compound, case, functional, remark, result
Pt(111) (clean surface), "surface Pt atom (bonded to H and 9 Pt; 0.1 Å above the adsorbate-free surface's top heavy atom; one of 3 alike) beside the adsorbed product of the step N2H4 → NHNH2* + H* (N2H4 dissociates at a bond to H), adsorption density 0.94 nm⁻²", PBEsol ΔSCF on r2SCAN+rVV10 geometries, the program warned about the relaxation's electronic state; the product may have lower forms, "Pt 4f7/2 BE (vs. EF, one-point calibration to experiment) 70.85 eV; ΔEB(Pt 4f7/2) relative to the substrate line -0.22 eV"
"Ru(0001), with a quarter layer of O in hcp hollows (2×2)", "Pt atom (bonded to 4 C, and to 3 Ru of the surface) of intact adsorbed Pt(MeCp)Me3, coverage 0.99 per nm²", RPBE ΔSCF on r2SCAN+rVV10 geometries, "its lab check passed, but had no case like this; partly dissociated, with a bond stretched by over 18%; its calibration, in a metal, may not carry over; less sure for a transition metal in a compound", "Pt 4f7/2 BE (vs. EF, one-point calibration to experiment) 72.15 eV"